At the LAK on r2SCAN geometries level, an O atom (bonded to 5 Zn; to 4 Zn without the defect; 2.90 Å from the defect) at interstitial H (charge -1; as H on metal; nearest metals Zn at 1.6 Å, Zn at 2.0 Å, Zn at 2.4 Å, Ga at 2.5 Å and Ga at 2.9 Å) in amorphous Ga-Zn oxide (Ga:Zn = 1:2) (remark: such values missed their lab check; a learned potential made the glass; usually not the lowest form at this charge; includes a lasting rearrangement of the glass) shows a C_Q(¹⁷O) of -1.08 MHz. At the r2SCAN on r2SCAN+rVV10 geometries level, the reaction B-N + HBr → B-Br + H-N of one molecule with one B-N bond in non-crystalline SiBCN with 8 atom % H (represented by Si28B24N54C8H10) (at one representative 1.44 Å bond, attacked B coordinated to 2 N and 1 C, leaving N coordinated to 2 B and 1 Si at 98° and 129° to that bond) (remark: not checked against measurements; the glass is a bond-switching model; this glass's gap and easiest reactions may be those of defects) shows an energy of the pre-reaction complex relative to the gas-phase molecule and the bare glass of 2.62 eV. According to rev-vdW-DF2//r2SCAN+rVV10, the reaction Si-H* + Si(NMe2)4 → Si-Si(NMe2)3* + HNMe2 (ligand exchange on a hydrogen-ended surface) on H-terminated Si(100)-(2×1) with one H per dimer atom (lateral cell size 1.18 nm²) (remark: not checked against measurements; a higher saddle may lie on the way; the saddle covers only part of the step) has an energy barrier relative to the adsorbed reactants of 1.69 eV, an energy of the activated complex with the isolated reactants taken as zero of 1.07 eV, an activation barrier for the reverse reaction, starting from the adsorbed products of 1.48 eV and an overall energy barrier including desorption (largest rise from any state to a subsequent one) of 1.69 eV. According to PBEsol, the band of the Mo-C stretch of CH2 bonded to C and Mo (one mode per cell) at the reacting site after the step O-MoCl4* + AlEt3 → O-MoEtCl3* + AlEt2Cl (earlier: MoCl5 binds at O-H and loses Cl as HCl) on α-cristobalite SiO2(101) with 4.9 single silanols per nm² (1.6 nm² cell) (remark: not checked against measurements; another conformer than in r2SCAN+rVV10; the product may have lower forms) has a surface-normal component of the infrared intensity per cell of 5.5 km/mol. At the optB88-vdW//rev-vdW-DF2 level, the reaction SiH3N(CH3)2* → SiH2N(CH3)2* + H* on Si-terminated CoSi2(111) precovered with 0.7 iPr-dad per nm² (1.49 nm² cell, iPr-dad: 1,4-diisopropyl-1,4-diazabutadiene) (remark: the same calculation in rev-vdW-DF2 missed its lab check on clean surfaces' barriers; it may split as it lands; the saddle is mainly another motion than the bond's breaking) shows an energy barrier for the surface reaction from the adsorbed initial state of 0.54 eV. At the transition-state theory on r2SCAN+rVV10 level, the reaction Ni(CO)4 → Ni(CO)3* + CO (neutral ligand's displacement) on hydroxylated α-Al2O3(0001), with 15.3 bridging OH per nm² (1.37 nm² cell) (remark: not checked against measurements) shows a base-10 logarithm of the per-site rate (s⁻¹, per free site) of barrier crossing from the gas at 1 Torr and 100 °C of -6.4, a base-10 logarithm of the per-site rate (s⁻¹, per free site) of barrier crossing from the gas at 1 Torr and 200 °C of -4.5, a base-10 logarithm of the per-site rate (s⁻¹, per free site) of barrier crossing from the gas at 1 Torr and 300 °C of -3.1, a base-10 logarithm of the per-site rate (s⁻¹, per free site) of barrier crossing from the gas at 1 Torr and 400 °C of -2.2, a log10 k_ads→TS (k in s⁻¹) at 100 °C of -0.7 and a log10 k_ads→TS (k in s⁻¹) at 200 °C of 2.4. According to r2SCAN-D4//ωB97X-D3(BJ), the gas-phase ligand exchange AlH(CH3)2 + SiF4 → AlH(CH3)F + SiF3CH3 (remark: not checked against measurements) has a H(TS) − H(separated reactants) at 298 K on the singlet (S = 0) surface of 20.7 kJ/mol. At the rev-vdW-DF2 level, an ordered monolayer of the alcohol C10H5F17O (R-OH → RO* + H*, R = 1H,1H,2H,2H-perfluorodecyl, H* on a surface anion) on pristine (001) facet of monoclinic-phase HfO2 (1.9 molecules/nm², 1 per cell) (remark: this kind of calculation missed its lab check; the reference surface relaxed to a lower form) shows an adlayer thickness from the outermost atom of the uncoated surface to that of the adsorbates, disregarding hydrogen of 8.1 Å. At the B2GP-PLYP-D3(BJ)//ωB97X-D3(BJ) level, the gas-phase dissociative ionization e⁻ + FeCp(SiH3)(CO) → Fe(SiH3)(CO)⁺ (rearranged) + Cp + 2 e⁻ (remark: not checked against measurements; spin-contaminated; a ground state's spin is unsure) shows a thermodynamic threshold (T = 0 K) of 11.13 eV. According to r²SCAN, GaAs (space group F-43m) doped with Y to 1.4×10²¹ cm⁻³ (6.25% substitution of Ga) (regularly spaced neutral dopants, constrained to the pristine r2SCAN cell, no SO coupling) (remark: not checked against measurements) has an energy of the L-point electron valley measured from the conduction-band edge, without doping of 0.411 eV and a L-valley energy shift with respect to the CB edge due to doping of -0.069 eV. According to PBEsol on rescaled r2SCAN geometries, cleavage through a sheet of As on Mo sites in the (100) plane of Mo [Im-3m] (2.52 As per nm² or 1 per 4 primitive cells of the plane, neutral cell, cut between atomic planes 1.58 Å apart) (remark: not checked against measurements; may be of another magnetic state) has a change in unrelaxed cleavage energy per As atom with respect to the pristine crystal of -2.50 eV, a σ_max of the rigid traction–separation curve (estimated at the r²SCAN peak position) of 37.9 GPa and a relative change in maximum cleavage stress with respect to the pristine crystal, estimated at the separation where the r²SCAN traction peaks of -10.1 %. At the PBEsol on rescaled r2SCAN geometries level, the Ti-F pair (Ti on Al's site and F off-centre on a vacant Al site) in aluminium (Al) [Fm-3m] (108-site cell, d_pair = 2.12 Å, site-to-site distance 2.82 Å, 2 host neighbors in common, CN(F–Al) = 2) (remark: the same calculation in r2SCAN missed its lab check on indium's pairs in Cu and Ag; may include binding to the vacancy beside F; the interaction reaches far, so further shells and periodic images may matter) shows an Eb (positive if bound) of -0.146 eV. According to ωB97M-V//ωB97X-D3(BJ), the gas-phase dissociation MgCp(SMe)⁺ → MgCp + SMe⁺ (rearranged) (remark: not checked against measurements) has an energy of dissociation at 0 K of 3.12 eV. According to HISS, O vacancy with added H near the amorphous Hf0.5Zr0.5O2/amorphous SiO2 interface (0.3 angstroms inside the Hf0.5Zr0.5O2 (amorphous) from interface 1) (remark: one site in one model; the passivant doesn't stay bonded at the defect; includes a wider rearrangement of the stack; the same calculation in HSE06 missed its lab check) has a +3/+1 CTL referenced to the VBM of amorphous Hf0.5Zr0.5O2 of 3.14 eV. According to RPBE, an ordered alloy with Y on 1 of 4 Al sites in aluminium nitride (AlN) [P63mc] (B4 parent lattice, cell formula Al3YN4, cell symmetry P3m1, total charge 0, layered ordering with complete (0001) planes of Y) (remark: a plane has slipped, so the cell is no longer wurtzite) has a mean lattice parameter ⟨a⟩ (host-cell basis) of 3.251 Å and a mean cell parameter c, normalised to the host cell of 5.325 Å. According to HSE06, the NV center in cubic diamond (carbon) (charge 0, spin 1/2, about Cs symmetry, nucleus: N with 3 C at 1.47 to 1.48 Å, part of the defect, 2.74 Å from the atom with the most spin) (remark: may be spin-contaminated) has an integrated p spin density inside the atomic PAW sphere of 0.014 electrons. According to r²SCAN, an In atom (bonded to 6 O; 3.94 Å from the defect) at an O vacancy holding one H (charge -1; as H on metal; the missing O was bonded to 4 In; nearest metals In at 2.0 Å, In at 2.2 Å, In at 2.3 Å, In at 2.4 Å and Zn at 3.3 Å) in amorphous In-Zn-O with In:Zn = 5:1 (remark: such values missed their lab check, which had only other elements; a learned potential made the glass; it may ionize in a larger cell; metals trap two of the electrons, and in HSE06 such forms are almost never as stable as charge +1) has a C_Q (e²qQ/h) of ¹¹⁵In of 195 MHz and an electric-field-gradient (EFG) asymmetry η of 0.45. At the r2SCAN+rVV10 level, the reaction AlCl2* → AlCl* + Cl* (decomposition of an adsorbed fragment; the group's Cl moves to a surface Ge atom that is bonded to its site, and its Al atom bonds to a surface Ge atom that is two bonds from its site) at neighbouring atoms of two dimers in one row (Ge-AlCl2 and Ge-Cl) on otherwise adsorbate-free Ge(001)-(2×1) (lateral cell area of 2.56 nm²) (remark: the surface rearranged as it relaxed) shows a zero-point energy difference between transition state and initial state of -0.01 eV. According to PBEsol on HSE06 geometries, an O vacancy with added H (charge +3; 0.6 Å into the amorphous InGaZnO4 from the interface; nearest its centre are H at 0.0 Å, O at 1.0 Å and O at 2.0 Å) in a stack of SiO2 on InGaZnO4 (both amorphous, model 2) (remark: atoms' shifts narrowly missed their lab check; one small model of the interface; includes a wider rearrangement of the stack; atoms move off their sites; the passivant doesn't stay bonded at the defect) has an initial-state O 1s XPS shift produced by the defect at a single atomic site 1.0 Å from its center of 2.33 eV, an initial-state O 1s XPS shift produced by the defect at a single atomic site 2.0 Å from its center of 0.73 eV, an initial-state Si 2p XPS shift produced by the defect at a single atomic site 2.3 Å from its center of 1.47 eV, an initial-state Zn 2p XPS shift produced by the defect at a single atomic site 2.5 Å from its center of 1.02 eV, an initial-state O 1s XPS shift produced by the defect at a single atomic site 2.6 Å from its center of 0.82 eV and an initial-state Zn 2p XPS shift produced by the defect at a single atomic site 2.7 Å from its center of 0.50 eV. At the r2SCAN+rVV10 level, double-layer WSSe with AbA BcB stacking order and S-terminated outer surfaces (planes S, W, Se, Se, W, S) (-2% in-plane biaxial strain, sites labeled bottom to top, uppercase for anions and lowercase for cations) (remark: not checked against measurements) shows an areal density of electrons transferred from the bottom to the top layer of 0.80 ×10¹² cm⁻². At the r2SCAN+rVV10 level, a top Ga atom (originally bonded to 5 F) carrying 2 C2H5 (the surface has 2 F fewer) on fivefold site of GaF3(01-12) (A = 2.01 nm² per surface cell) (remark: a state may be metastable) shows a Bader charge q of the gallium atom of 1.52 e, an overall QTAIM (Bader) charge of the ligands of -0.62 e, an outward relaxation of the Ga atom of 2.42 Å, a minimum Ga-surface bond length of 1.96 Å and a residual coordination number of the Ga atom to the surface of 2. At the transition-state theory on RPBE with r2SCAN+rVV10's prefactor level, an adsorbed In monomer at a type-B step (triangular microfacet) on Zn(0001) (remark: the same calculation in r2SCAN+rVV10 missed its lab check on barriers; only a scale, as the barrier is under 3 kT) shows a Γ_hop per path for step descent at 400 °C of 5.2e+10 s⁻¹. According to HISS, the complex formed by an O dopant on a N site and a H interstitial in β-trisilicon tetranitride (nitrogen site having 3 silicon neighbours, mean distance 1.73 Å, excess of spin-up over spin-down worth 1 μB at charge -1 and 0 μB at charge -2, charge -2 relaxed to a metastable form) (remark: one charge is never the lowest (negative U); a lower electronic state was found; the pair isn't bound at some charges; such values missed their lab check) has a vertical photoionisation energy for electron release from charge state -2 of 2.78 eV and a vertical emission energy for radiative hole capture at charge state -2 of 3.84 eV. According to PBEsol on rescaled r2SCAN geometries, a C interstitial in vanadium disilicide (VSi2) [P6222] (most favorable position, C surrounded by 4 Si and 4 V atoms, supplied by CH4 decomposition with H2 evolution) (remark: not checked against measurements) has a heat of solution without zero-point correction of 4.03 eV and a solution energy E_sol with r²SCAN ZPE of 3.48 eV.